Simulation summary

Crystal, Space group, Method, Result
Mg10Al3Tl, "Cm, #8", PBE, "mass density 2.845 g cm⁻³; mean nearest-neighbour (NN) spacing 2.900 Å; a 15.54 Å; lattice constant b 6.120 Å; cell parameter along the c axis 7.270 Å; ∠(a, c) of the conventional cell 116.9 degrees"
Sr2TiNbO6, "Fm-3m, #225", PBEsol, mass density 5.518 g cm⁻³; mean nearest-neighbour (NN) spacing 2.135 Å; a 7.916 Å; mean Nb-site bond distance (CN = 6) 1.992 Å